Calculated properties

crystal	space group	case	method	remark	result
PbHg2S3	P-3m1, #164	-	LDA	-	D(E) averaged from about 0.2 eV below to about 0.2 eV above EF 0.150 states/eV per atom
AsOFCl2	P21/c, #14	pressurized to 2 GPa	rev-vdW-DF2	-	effective mass of electrons 0.78 m_0
Cu4Pd2Ti	C2/m, #12	-	BEEF-vdW	-	cell volume per atom 14 A^3/atom
RbK3I4	Cmmm	on the lattice of RbTl3I4	GW (G0W0@HSE06)	-	calculated Eg 6.4 eV
Ga7N2P5	I-4m2, #119	-	PET-OMat-S (machine-learned potential)	-	min. optical phonon freq. at Γ (imag. as negative) 61.10 1/cm
CuYSTe	P21/c, #14	+2.25% [010]/[100] shear strain	WC	-	calculated lowest direct band-gap energy E_dir 0.509 eV
HBr phase III	Cmc21	+2.4% biaxial strain in the (001) plane	MACE-MPA-0+D3(BJ) (machine-learned potential)	doubtful: it relaxed to a cell whose proportions differ from the given one's by over 8%	energy difference ΔE with respect to the unstrained lattice 0.519 meV per atom; average in-plane stress (σxx + σyy)/2 (tensile > 0) 0.149 GPa
AlH3	R-3c, #167	-	r2SCAN	-	effective mass of electrons 0.33 m_0
TiCo7	P-6m2	-	PBEsol+DMFT	-	maximum PM-phase persistent d-shell moment 0.506 μB; max. instantaneous d moment 1.617 μB; quasiparticle mass enhancement 1.733
NiIrTi6	Pm-3, #200	-	r2SCAN	-	cell volume per atom 15 A^3/atom
Ag2B2S3Se	C2, #5	ordered C2 structure with 54% unlike-atom pairs	r2SCAN	-	cell volume per atom 17 A^3/atom
C4H5N3O2	P1	at 6 GPa	HSE06+D3	-	effective mass of electrons 2.15 m_0
ZrTaNi2Ge4	P4mm	-	SevenNet-l3i5 (machine-learned potential)	-	cell volume per atom 15 A^3/atom
C6H11NO2	Pna21	-	r²SCAN+D3(BJ)	-	unit-cell edge length a 10.74 Å; b-axis lattice constant 6.073 Å; c-axis length 9.382 Å; crystal density 1.402 g/cm³; ⟨dNN⟩ 1.110 Å; d_min(O–first shell) 1.258 Å
NiPt6Fe	P4/mmm, #123	-2% isotropic strain within the (001) plane	EAM (force field)	-	energy difference ΔE with respect to the unstrained lattice 9.178 meV per atom; average in-plane stress (σxx + σyy)/2 (tensile > 0) -5.350 GPa
PbCuLa	P63mc, #186	-1.5% isotropic strain within the (10-10) plane	PET-OMAD-S (machine-learned potential)	-	energy difference ΔE with respect to the unstrained lattice 3.237 meV per atom; average in-plane stress (σxx + σyy)/2 (tensile > 0) -1.452 GPa
IrSc6TeSe	P-62c, #190	-	MGGAC	-	D(E) averaged from about 0.4 eV below to about 0.4 eV above EF 0.908 states/eV per atom
Pt4Cr3	I4/mmm, #139	-	r2SCAN	-	formation energy from the elements 0.0 eV atom⁻¹
NbMoGe2	P-6m2, #187	pressurized to 5 GPa	v2-sregTM	-	optical reflectance for 589 nm light 41.38 %; real refractive index (589 nm) 2.654; imaginary part of the refractive index at 589 nm 2.181; real refractive index (193 nm) 1.960; imaginary part of the refractive index at 193 nm 2.077
PbNi4Ca4	C2/m, #12	-	HISS	-	calculated Eg 0.0 eV
T1-phase NaNbO3	Cmcm	-	PBEsol	doubtful	direction-averaged hole mass mh (harmonic mean) 1.756 m_0
Sc2MnRu3	P-3m1	-	PET-OMat-S (machine-learned potential)	without LO-TO splitting	highest Γ-point phonon frequency 276 1/cm
W2Mo2S2Te5Se	Cm	-1.5% biaxial strain in the (001) plane	HSE06+D3	-	unit-cell edge length a 11.46 Å; b-axis lattice constant 6.632 Å; c-axis length 8.188 Å; crystal density 8.220 g/cm³; ⟨dNN⟩ 2.520 Å; d_min(W–first shell) 2.390 Å
Nb5LaK2O15	P4/mbm, #127	-1.2% isotropic strain within the (001) plane	r2SCAN	-	εzz (z normal to the (001) plane) 0.506 %